According to r2SCAN shifted to the HSE06 gap, barium dioxide (space group P21/c) has a direct-transition absorption onset at α = 1 × 10⁴ cm⁻¹ of 4.57 eV, a calculated absorption threshold measured from the band-gap energy of 0.16 eV, a direct-transition absorption onset at α = 10 × 10⁴ cm⁻¹ of 5.14 eV, an α_dir(589 nm) of 0.00 per μm and an ideal solar cell efficiency for a 0.5 μm thick absorber with direct absorption only of 0.0 %.
At the r2SCAN shifted to the HSE06 gap level, Cl2K5NaO12S4 (space group P4/mnc) shows a direct-transition absorption onset at α = 1 × 10⁴ cm⁻¹ of 7.13 eV, a calculated absorption threshold measured from the band-gap energy of 0.01 eV, a direct-transition absorption onset at α = 10 × 10⁴ cm⁻¹ of 7.27 eV, an α_dir(589 nm) of 0.00 per μm and an ideal solar cell efficiency for a 0.5 μm thick absorber with direct absorption only of 0.0 %.
At the r2SCAN shifted to the HSE06 gap level, Lu3O24Y13 (space group C2) shows a direct-transition absorption onset at α = 1 × 10⁴ cm⁻¹ of 5.70 eV, a calculated absorption threshold measured from the band-gap energy of 0.10 eV, a direct-transition absorption onset at α = 10 × 10⁴ cm⁻¹ of 6.48 eV, an α_dir(589 nm) of 0.00 per μm and an ideal solar cell efficiency for a 0.5 μm thick absorber with direct absorption only of 0.0 %.
According to r2SCAN+rVV10 shifted to the HSE06 gap, C21H17ClFN3O2 (space group P1) has a direct-transition absorption onset at α = 1 × 10⁴ cm⁻¹ of 4.44 eV, a calculated absorption threshold measured from the band-gap energy of 0.03 eV, a direct-transition absorption onset at α = 10 × 10⁴ cm⁻¹ of 4.48 eV, an α_dir(589 nm) of 0.00 per μm and an ideal solar cell efficiency for a 0.5 μm thick absorber with direct absorption only of 0.0 %.
At the r2SCAN shifted to the HSE06 gap level, AgBa2FO2 (space group R-3m) shows a direct-transition absorption onset at α = 1 × 10⁴ cm⁻¹ of 4.16 eV, a calculated absorption threshold measured from the band-gap energy of 0.08 eV, a direct-transition absorption onset at α = 10 × 10⁴ cm⁻¹ of 4.25 eV, an α_dir(589 nm) of 0.00 per μm and an ideal solar cell efficiency for a 0.5 μm thick absorber with direct absorption only of 0.0 %.
According to r2SCAN shifted to the HSE06 gap, CrKO5P2S2 (space group C2) has a direct-transition absorption onset at α = 1 × 10⁴ cm⁻¹ of 3.83 eV, a calculated absorption threshold measured from the band-gap energy of 0.01 eV, a direct-transition absorption onset at α = 10 × 10⁴ cm⁻¹ of 4.72 eV, an α_dir(589 nm) of 0.00 per μm and an ideal solar cell efficiency for a 0.5 μm thick absorber with direct absorption only of 0.2 %.
According to r2SCAN+U shifted to the HSE06 gap, NaTl2V3F12 (space group R-3m) has a direct-transition absorption onset at α = 1 × 10⁴ cm⁻¹ of 3.46 eV, a calculated absorption threshold measured from the band-gap energy of 0.44 eV, a direct-transition absorption onset at α = 10 × 10⁴ cm⁻¹ of 6.97 eV, an α_dir(589 nm) of 0.00 per μm and an ideal solar cell efficiency for a 0.5 μm thick absorber with direct absorption only of 1.2 %.
According to r2SCAN+rVV10 shifted to the HSE06 gap, C14H8I2N4 (space group P21/c) has a direct-transition absorption onset at α = 1 × 10⁴ cm⁻¹ of 3.12 eV, a calculated absorption threshold measured from the band-gap energy of 0.00 eV, a direct-transition absorption onset at α = 10 × 10⁴ cm⁻¹ of 4.62 eV, an α_dir(589 nm) of 0.00 per μm and an ideal solar cell efficiency for a 0.5 μm thick absorber with direct absorption only of 3.1 %.